Simulation summary

zinc blende SnC; HSE06 (remark: doubtful: it includes the strain energy of another functional's geometry); energy of mixing from C and Sn in the Fd-3m structure 772.0 meV/atom